Computed values

Calculations on trigonal HfS2 [P-3m1] (1T polytype, in shear on (0001) along [1-100], other stresses relaxed) with r2SCAN+rVV10 (remark: the indices depend on the axes' setting, which may be turned 180° about c from the usual one) yield a gap between the layers (at 0% shear strain) of 3.000 Å, a gap between the layers (at 1.4% shear strain) of 3.001 Å, a gap between the layers (at 3.5% shear strain) of 3.013 Å, a gap between the layers (at 5.2% shear strain) of 3.027 Å, a gap between the layers (at 6.1% shear strain) of 3.036 Å and a gap between the layers (at 7% shear strain) of 3.045 Å.